Calculated properties

Crystal, Space group, Method, Remark, Total magnetic moment per atom [μ_B/atom]
trigonal Al2Ni3Si, P-3m1, DFT (PBEsol), -, 0.00
cubic Al8Fe5, I-43m, DFT (r2SCAN), -, 0.00
rhombohedral silicon ditelluride, R3, r2SCAN+rVV10, -, 0.00
hexagonal Ni2Fe3Mn3Zr4, P-6m2, DFT (r2SCAN), -, 1.13
trigonal V7YS14, P-3, DFT (r2SCAN), the magnetic order is undecided, 0.45
cubic GaTaFe2, Fm-3m, DFT (r2SCAN), -, 0.00
cubic Al4Co3Li, Im-3m, DFT (r2SCAN), the magnetic order is undecided, 0.00
Sr2BiRhO5, Pnma, r2SCAN+rVV10, -, 0.00
triclinic In7ZnAg7EuTe12Se4, P1, r2SCANh, -, 0.22
triclinic CuY2ErO6, P-1, DFT (r2SCAN), 4f moments left out, 0.00
monoclinic NiZnSm2O6, P21/c, DFT (r2SCAN), 4f moments left out, 0.00
orthorhombic dioxovanadium(V) chloride, Ima2, r2SCAN+rVV10, -, 0.00
monoclinic radium carbonate, P21/m, r2SCAN+rVV10, -, 0.00
MnZr3Se7, P-3, r2SCAN+rVV10, -, 0.00
monoclinic SnPb2Sr3Te6, C2/m, DFT (r2SCAN), -, 0.00
Fe8Ga, I4/mmm, DFT (r2SCAN), -, 2.32
cubic Be8Cu3Rh5, Pm-3m, DFT (r2SCAN), -, 0.00
monoclinic tellurium dioxide, P21/c, r2SCAN+rVV10, -, 0.00
monoclinic Ag2Li7As3, Cc, DFT (r2SCAN), -, 0.00
rhombohedral KSrYB2O6, R3m, hybrid DFT (HSE06), -, 0.00
orthorhombic Cu2Nd2O5, Pbam, DFT (r2SCAN), 4f moments left out, 0.00
monoclinic ThCu2K2S4, C2/m, DFT (r2SCAN), -, 0.00
Ba(O2)2, I41/amd, DFT (r2SCAN), the magnetic order is undecided, 0.40
monoclinic B14As3P11, C2, r2SCAN+rVV10, -, 0.00
triclinic SnGaSbSiS6, P-1, optB86b-vdW, -, 0.00
orthorhombic CuRb2Sb, Cmcm, DFT (r2SCAN), -, 0.00
monoclinic CdTi4As6O24, P21/c, DFT (r2SCAN), -, 0.00
orthorhombic Zn3Sr2O5, Immm, DFT (r2SCAN), -, 0.00
trigonal WRhBiO6, P3, DFT (r2SCAN), -, 0.00
orthorhombic Ru2BaSiC, Cmcm, DFT (PBEsol), -, 0.00
orthorhombic tin(II) sulfide, Pmn21, HSE06+D3, -, 0.00
tetragonal Cd3GeAs2S2, P-4m2, DFT (r2SCAN), -, 0.00